Computed values

Formula & Symmetry & Case & Functional & Remark & Result \\
\hline
ordered Ba0.5Ca0.5Au2Si2 & Cmmm & - & rMS-RPBEl & - & DOS within ~0.2 eV of E_F 0.348 states/eV per atom \\
SnHf2S3Te3 & P3m1 & - & vdW-DF-cx & - & DOS within ~0.2 eV of E_F 0.245 states/eV per atom \\
TlBaSe6I & P-6m2 & - & DFT-PBEsol & doubtful & DOS within ~0.2 eV of E_F 0.270 states/eV per atom \\
Cu2Pt3 & P-3m1 & - & DFT-PBEsol & - & DOS within ~0.2 eV of E_F 0.810 states/eV per atom; Voigt–Reuss–Hill shear modulus 77.64 GPa; polycrystalline Young's modulus (Hill) 210.3 GPa; second-order elastic constant C11 421.4 GPa; second-order elastic constant C12 183.4 GPa; second-order elastic constant C13 154.0 GPa \\
Zn2AuHf & F-43m & - & TM & - & DOS within ~0.2 eV of E_F 0.325 states/eV per atom; Fermi velocity averaged over the Fermi surface 7.180 10⁵ m/s \\
manganese disilicide & Fm-3m & - & DFT-PBEsol & - & DOS within ~0.2 eV of E_F 0.811 states/eV per atom; Fermi velocity averaged over the Fermi surface 4.097 10⁵ m/s; spin polarization near E_F -25.17 %; maximum atom-resolved spin moment 1.348 Bohr magnetons \\
Nb2WTaC4 & Pmm2 & - & DFT-r2SCAN & - & DOS within ~0.2 eV of E_F 0.596 states/eV per atom \\
CuAg2Si & P4/mmm & - & AM05 & - & DOS within ~0.2 eV of E_F 0.321 states/eV per atom; Fermi velocity averaged over the Fermi surface 9.227 10⁵ m/s \\
Ni2PtGe3 & P4/mmm & - & DFT-HSE06 & - & DOS within ~0.2 eV of E_F 0.303 states/eV per atom; second-order elastic constant C11 175.2 GPa; second-order elastic constant C12 129.5 GPa; second-order elastic constant C13 142.3 GPa; second-order elastic constant C33 187.0 GPa; second-order elastic constant C44 -0.03 GPa \\
Ag2KSbSe4 & I-42m & - & BEEF-vdW & - & DOS within ~0.2 eV of E_F 0.024 states/eV per atom \\
Al2GaZnAg & I4mm & - & r2SCAN-L & - & DOS within ~0.2 eV of E_F 0.251 states/eV per atom \\
LaYInAl & F-43m & on the lattice of LaYInZn & DFT-PBEsol & - & DOS within ~0.2 eV of E_F 0.460 states/eV per atom; Fermi velocity averaged over the Fermi surface 4.581 10⁵ m/s \\
CuSnS2 & Pmna & - & DFT-PBEsol & - & DOS within ~0.2 eV of E_F 0.497 states/eV per atom \\
Ga2CdSc3 & P4/mmm & - & DFT-PBEsol & - & DOS within ~0.2 eV of E_F 0.609 states/eV per atom; Voigt–Reuss–Hill shear modulus 37.63 GPa; polycrystalline Young's modulus (Hill) 97.88 GPa; second-order elastic constant C11 103.1 GPa; second-order elastic constant C12 66.81 GPa; second-order elastic constant C13 75.08 GPa \\
AuInSb & P3m1 & - & DFT-HSE06 & - & DOS within ~0.2 eV of E_F 0.411 states/eV per atom; Fermi velocity averaged over the Fermi surface 11.91 10⁵ m/s \\
Ag2Ca & Imma & (010) in-plane biaxial strain of -3% & BEEF-vdW & - & DOS within ~0.2 eV of E_F 0.400 states/eV per atom; energy difference ΔE with respect to the unstrained lattice 14.76 meV per atom; average in-plane stress (σ_xx + σ_yy)/2 (tensile > 0) -3.336 GPa \\
Al3Sc2Ge & R-3m & - & DFT (LDA) & - & DOS within ~0.2 eV of E_F 0.379 states/eV per atom \\
ditantalum silicide & I4/mcm & (110) in-plane biaxial strain of +1.2% & DFT-HSE06 & - & DOS within ~0.2 eV of E_F 0.388 states/eV per atom; energy difference ΔE with respect to the unstrained lattice 6.161 meV per atom; average in-plane stress (σ_xx + σ_yy)/2 (tensile > 0) 4.860 GPa \\
CuZr3Mg2 & P4/mmm & - & DFT (LDA) & - & DOS within ~0.2 eV of E_F 1.127 states/eV per atom \\
PbCo2Ge2 & P-3m1 & - & HISS & - & DOS within ~0.2 eV of E_F 0.374 states/eV per atom \\
Ir2VMo & P4/mmm & in the unit cell of NbVIr2 & DFT-HSE06 & - & DOS within ~0.2 eV of E_F 0.695 states/eV per atom; Fermi velocity averaged over the Fermi surface 5.368 10⁵ m/s \\
SnLa3N & Imm2 & - & DFT (LDA) & - & DOS within ~0.2 eV of E_F 0.678 states/eV per atom \\
Ti4MoC5 & I4/m & - & DFT-PBEsol & - & DOS within ~0.2 eV of E_F 0.293 states/eV per atom; Voigt–Reuss–Hill shear modulus 212.9 GPa; polycrystalline Young's modulus (Hill) 513.5 GPa; second-order elastic constant C11 600.4 GPa; second-order elastic constant C12 145.8 GPa; second-order elastic constant C13 121.4 GPa \\
PtNiMoTa & Pmmm & - & SCAN+rVV10 & - & DOS within ~0.2 eV of E_F 0.645 states/eV per atom; Fermi velocity averaged over the Fermi surface 4.071 10⁵ m/s \\
ZnPdRhGe & P4mm & - & BEEF-vdW & - & DOS within ~0.2 eV of E_F 0.552 states/eV per atom; Fermi velocity averaged over the Fermi surface 3.672 10⁵ m/s; intraband plasma frequency ω_p (isotropic average) 4.193 eV; ħω_p,ab 4.584 eV; intraband plasma energy for polarisation parallel to the c axis 3.277 eV; ρ × λ (directional average) 13.02 10⁻¹⁶ Ω m² \\
GaCoBa2 & R3m & +1% uniaxial deformation along [11-20] & rev-vdW-DF2 & - & DOS within ~0.2 eV of E_F 1.184 states/eV per atom; energy difference ΔE with respect to the unstrained lattice 0.096 meV per atom; applied uniaxial stress (σ > 0 for tension) 0.103 GPa \\
Zr3N2 & R-3m & +2.4% uniaxial deformation along [1-100] & DFT-PBEsol & - & DOS within ~0.2 eV of E_F 0.544 states/eV per atom; energy difference ΔE with respect to the unstrained lattice 6.633 meV per atom; applied uniaxial stress (σ > 0 for tension) 6.561 GPa \\
NiPdIn2 & P4/mmm & - & DFT-HSE06 & - & DOS within ~0.2 eV of E_F 0.265 states/eV per atom; Fermi velocity averaged over the Fermi surface 11.55 10⁵ m/s; Voigt–Reuss–Hill shear modulus 42.83 GPa; polycrystalline Young's modulus (Hill) 115.8 GPa; second-order elastic constant C11 204.1 GPa; second-order elastic constant C12 73.06 GPa \\
AlGaPdNi & F-43m & - & DFT-r2SCAN & - & DOS within ~0.2 eV of E_F 0.362 states/eV per atom; Fermi velocity averaged over the Fermi surface 8.723 10⁵ m/s; intraband plasma frequency ω_p (isotropic average) 7.668 eV; ρ × λ (directional average) 7.676 10⁻¹⁶ Ω m² \\
CdGa3 & P4/mmm & on the lattice of MgGa3 & DFT-r2SCAN & - & DOS within ~0.2 eV of E_F 0.305 states/eV per atom; Fermi velocity averaged over the Fermi surface 14.95 10⁵ m/s \\
CuZr2As4 & P-4m2 & (001) in-plane biaxial strain of -0.75% & HISS & - & DOS within ~0.2 eV of E_F 0.140 states/eV per atom; energy difference ΔE with respect to the unstrained lattice 1.389 meV per atom; average in-plane stress (σ_xx + σ_yy)/2 (tensile > 0) -1.730 GPa \\
YZrF6 & Fm-3m & on the lattice of ScZrF6 & SCAN & - & DOS within ~0.2 eV of E_F 0.727 states/eV per atom \\